Relaxed structures from a DFT study of the aqueous oxidation of the Si-Ge bond of Si(OH)2F-GeH3 (a cluster model of SiGe) by peracetic acid; 3 further explicit waters, multistep oxidation

They can include metastable forms and fragments. Learned potentials proposed many of the starting structures.

The reactants' complex (2 C, 1 F, 1 Ge, 15 H, 8 O and 1 Si atoms, singlet), relaxed in B3LYP-D4 in a continuum of water:
28
pbc="F F F"
O -0.369 1.632 -0.445
Si 0.791 1.969 0.668
O 0.496 1.302 2.124
F 0.613 3.58 0.847
Ge 3.016 1.532 -0.053
O 0.994 -1.024 0.281
O 1.124 -1.956 -0.795
C 0.478 -1.573 -1.915
C 0.719 -2.545 -3.028
O -0.195 -0.563 -1.993
O -3.016 1.754 0.43
O -2.015 0.433 2.561
O -1.051 -1.937 1.612
H -0.295 0.77 -0.927
H -0.428 1.017 2.361
H 3.793 2.847 -0.267
H 3.769 0.684 0.988
H 2.985 0.766 -1.388
H 0.198 -1.396 0.796
H 1.358 -2.048 -3.775
H -0.244 -2.781 -3.502
H 1.21 -3.46 -2.677
H -2.132 1.75 -0.002
H -3.589 1.238 -0.158
H -2.528 0.906 1.854
H -2.485 0.578 3.396
H -1.707 -2.336 1.019
H -1.493 -1.136 1.989

The products' complex (2 C, 1 F, 1 Ge, 15 H, 8 O and 1 Si atoms, singlet), relaxed in B3LYP-D4 in a continuum of water:
28
pbc="F F F"
O 1.424 0.082 -1.929
Si -0.169 0.407 -1.998
O -1.066 -0.72 -1.229
F -0.638 0.302 -3.538
Ge 0.212 3.094 -0.276
O -0.455 1.894 -1.483
O 0.031 0.466 2.354
C -1.271 0.482 2.171
C -2.019 1.261 3.212
O -1.83 -0.087 1.231
O 1.607 -0.903 0.819
O 0.367 -3.019 -0.55
O 2.211 -2.394 -2.487
H 1.748 -0.821 -2.217
H -1.313 -0.516 -0.284
H 1.524 2.505 0.254
H -0.872 3.222 0.798
H 0.41 4.38 -1.086
H 1.773 -0.431 -0.02
H -1.786 0.86 4.211
H -3.098 1.216 3.027
H -1.677 2.307 3.189
H 1.22 -1.758 0.527
H 0.55 -0.088 1.672
H -0.312 -2.37 -0.838
H -0.11 -3.826 -0.303
H 1.958 -2.716 -3.366
H 1.585 -2.827 -1.86

An intermediate (2 C, 1 F, 1 Ge, 15 H, 8 O and 1 Si atoms, singlet), relaxed in B3LYP-D4 in a continuum of water:
28
pbc="F F F"
O 0.046 0.485 2.173
Si -1.397 0.858 1.356
O -1.507 2.442 0.832
F -2.185 1.253 2.821
Ge -3.087 -0.809 0.925
O -0.694 0.241 -0.204
O 0.581 0.881 -0.556
C 0.837 0.897 -1.871
C -0.226 0.475 -2.827
O 1.966 1.266 -2.176
O 0.489 -2.251 -0.295
O 1.984 -0.982 1.371
O 3.607 0.49 0.014
H 0.034 0.673 3.123
H -1.146 2.607 -0.05
H -2.971 -1.607 -0.393
H -3.104 -1.849 2.072
H -4.488 -0.149 0.922
H -0.139 -1.492 -0.33
H 0.123 0.649 -3.852
H -1.155 1.028 -2.63
H -0.445 -0.593 -2.681
H -0.011 -2.985 0.094
H 1.484 -1.589 0.715
H 1.25 -0.358 1.727
H 2.641 -0.412 0.825
H 3.137 0.827 -0.782
H 4.377 0.005 -0.323

A reactant or product on its own (1 F, 1 Ge, 5 H, 3 O and 1 Si atoms, singlet), relaxed in B3LYP-D4 in a continuum of water:
11
pbc="F F F"
O -0.205 -0.133 1.781
Si -0.88 -0.585 0.368
O -1.211 -2.177 0.267
F -2.35 0.069 0.273
O 0.036 -0.058 -0.831
Ge 1.229 1.301 -1.128
H -0.618 -0.394 2.619
H -0.48 -2.814 0.261
H 2.538 0.86 -0.464
H 0.624 2.558 -0.491
H 1.316 1.373 -2.655
